compound	symmetry	case	functional	relaxation volume of one Li interstitial [Å^3]	change in the cell's net magnetic moment due to a single lithium interstitial [Bohr magnetons]
CaCrO4	I41/amd	interstitial Li	DFT-r2SCAN	4.0	0.97
Mg25SnSe27	I4mm	interstitial Li	r²SCAN+rVV10	2.7	0.88
Sc2TeSe2	Fddd	Li_i defect	r²SCAN+rVV10	-1.2	0.00
zeta-V2O5	C2/m	interstitial Li	DFT-r2SCAN	-3.5	0.86